DFT results

formula  space group  case  functional  result
GaBaSbF  P4/nmm  (101)-oriented surface, 8.3 Å slab  HSE06 hybrid DFT  ionization potential 4.06 eV
Al5Co2Rh2Ru  Cm  (010)-oriented surface, 4.1 Å slab  DFT (PBEsol)  surface energy σ 2.46 J m⁻²